Calculated properties

When ordered Sc0.25In0.5Al0.25N (P2/m) is calculated with PBE, the hole mass (harmonic mean over directions) is 0.463 m_e.